According to MACE-MPA-0 (machine-learned potential), neutral V_Zn (site 2 of 4) in CdZn4S4Se (No. 44) (30-atom cell, from the pure elements) has a formation energy of 3.43 eV.

At the MACE-MPA-0 (machine-learned potential) level, neutral Ta_Mo (site 1 of 2) in TaWMo2S8 (No. 25) (24-atom cell, from the pure elements) (remark: doubtful: it includes the strain energy of another functional's geometry) shows a formation energy of -0.42 eV.